First-principles data

When interstitial B at the Σ3 (112)[1-10] symmetric tilt grain boundary in L12 Al3Sc (0.61 solute atoms per nm²) is calculated with r2SCAN, the nearest-neighbor B-Al distance (shortest) is 2.12 Å, the nearest-neighbor B-Sc distance (shortest) is 2.64 Å and the increase in normal expansion over the pure, solute-free grain boundary is 0.05 Å.